First-principles data

compound	space group	system	functional	result
GaLiGeSe4(100) slab	I-4	-	r2SCAN+rVV10	VBM depth below vacuum 5.93 eV
GaBi5F6	R32	wavelength: 193	HSE	real part of the complex refractive index at 193 nm from HSE06 bands 1.13; birefringence Δn (λ = 193 nm, HSE06 bands) 0.099
CrFeKCs3O8	P3m1	-	r2SCAN, calibrated	δIS(⁵⁷Fe) -1.01 mm/s
W3Ta2Ge2Si8(001) slab	I4/mmm	-	r2SCAN+rVV10	WF 4.53 eV